Calculated properties

## silicon, magnesium on a lattice site, charge +1, Td symmetry
PBEsol at r2SCAN's lattice results
mean distance from Mg to 4 Si neighbours (for the defect's Mg, 64-site cell, one k-point): 2.603 Å

## amorphous Si36O75H6 cell representing SiO2 with one OH per six silicon atoms, reaction Si-OH + NH3 → Si-NH2 + H2O of one molecule with one Si-OH bond, at one 1.61 Å bond picked for a low transition state, with the attacked Si bonded to 4 O, and the leaving O to 1 H and 1 Si at an angle of 125° to the bond
PBE0-D3(BJ) on r2SCAN+rVV10 geometries results
remark: barely checked against measurements; the glass is a bond-switching model; probably about 0.2 eV too low, to judge by coupled cluster on molecules
transition-state energy (relative to the free gas and the empty glass): 0.98 eV

## (Sc, Ta):ZrO2, antipolar orthorhombic Pbca, Sc/(all cations) = 6.25%, Ta/(all cations) = 6.25%, stress-free, one quasi-random Zr28Sc2Ta2O64 cell
DFT-LDA results
remark: not checked against measurements
energy relative to the polar Pca21 phase: -12.5 meV per formula unit

## one Hf atom on free-standing monolayer 1H-WS2 with O in place of one S of the upper face
rev-vdW-DF2 on r2SCAN+rVV10 geometries results
remark: the same calculation in r2SCAN+rVV10 missed its lab check
energy relative to the free atom (at the transition state for passing through): 0.17 eV
energy relative to an adatom on the pristine sheet (at the transition state for passing through): 2.19 eV

## beta-gallia, arsenic substituting for gallium, octahedral Ga site, charge +2, no free-carrier scattering, 1e20 defects/cm³, averaged over directions
PBEsol (partly with r2SCAN force constants) + T-matrix and Boltzmann transport results
remark: the same calculation in r2SCAN missed its lab check on dopants that give free carriers; the defect's scattering is probably a little low
lattice thermal conductivity at 300 K (free paths limited by boundaries to 20 nm): 5.39 W/(m K)
lattice thermal conductivity at 300 K (free paths limited by boundaries to 100 nm): 8.67 W/(m K)
lattice thermal conductivity at 300 K (free paths limited by boundaries to 1000 nm): 13.1 W/(m K)

## CaF2-type nickel disilicide, fluorine interstitial migration, path: the lowest for long-range travel
DFT (PBEsol) results
remark: not checked against measurements
migration barrier at a hydrostatic volume change of -1.5%: 1.307 eV
migration barrier at a hydrostatic volume change of +1.5%: 1.080 eV
migration barrier at -1% strain under uniaxial stress along [100] in the most favourable orientation: 1.168 eV
migration barrier at +1% strain under uniaxial stress along [100] in the most favourable orientation: 1.161 eV

## the aqueous reaction H2O + SiH(SiH3)2(OSiH3) → Si(OH)(SiH3)2(OSiH3) + H2, undissociated molecules at 1 mol/L in pure water, no explicit solvent
PBE0-D3(BJ)/SMD//B3LYP-D4 results
remark: checked against only a few measurements
Gibbs energy of reaction at 25 °C: -65.1 kJ/mol

## HfF4(100) surface, top Hf atom (originally bonded to 6 F) carrying 1 HCOO (the surface has 1 F fewer), 1.52 nm² cell
r2SCAN+rVV10 results
Bader charge of the Hf atom: 2.92 e
total Bader charge of the ligands: -0.67 e
outward displacement of the Hf atom: 0.06 Å
length of the Hf atom's shortest bond to the surface: 2.05 Å
number of the Hf atom's remaining bonds to the surface: 5

## the intermediate in the aqueous cleavage of the Ge-H bond of Ge(SiH3)(OH)2-H (a cluster model of SiGe) by HF2⁻, 3 further explicit waters, etchant at 1 mol/L, associative path; at this point: adduct
ωB97M-V/SMD//B3LYP-D4 results
Ge-H Wiberg bond order (bond to the leaving group): 0.91
intrinsic atomic orbital charge on the central Ge: 1.01 e
intrinsic atomic orbital charge on the leaving H: -0.11 e
Ge-F Wiberg bond order (new bond): 0.27

## post-reactive complex for WOF4 + Si2H6 → WH(O)F3 + SiH3SiH2F (ligand exchange, gas phase), singlet
ωB97X-D3(BJ) results
Si-F distance (bond that the reaction forms): 1.66 Å
Si-F Mayer bond order (bond that the reaction forms): 0.87

## polar Pca2₁ Hf0.5Zr0.5O2 with cation-site Nb and anion-site N fractions of 6.25% and 3.12% respectively, stress-free, one quasi-random Hf15Zr15Nb2O62N2 cell
r2SCAN+rVV10 results
remark: not checked against measurements
lattice constant a: 5.251 Å
lattice constant b: 5.029 Å
lattice constant c: 5.062 Å

## reaction Ti(CH3CH(CH3)O)(CH3C(CH3)O)* → Ti(CH3CH(CH3)O)* + CH3C(CH3)O* on Si-terminated C54-TiSi2(111)
optB88-vdW//rev-vdW-DF2 results
remark: the same calculation in rev-vdW-DF2 missed its lab check; the barrier may be too low, as DFT didn't follow the whole path
activation barrier from the adsorbed reactant: 0.83 eV